DFT results

[PET-OMat-S (machine-learned potential)] trigonal Sb1 Te1 [P-3m1], P dopant on a Sb site (PSb) (site 2 of 3), 1/24 substitution (remark: doubtful: it includes the strain energy of another functional's geometry): substitution energy = 0.84 eV